Calculated properties

When a (10-10)-oriented film of SrPt2CuSi2 (around 11 Å in thickness, indices relative to the ordered structure's axes, outermost Pt exchanged for Ni) is calculated with DFT-HSE06 (remark: doubtful), the electron work function is 4.34 eV.
We ran DFT (LDA) on Cr2As (P4/nmm) (remark: doubtful) and found that its net spin moment is 0.21 μB/atom.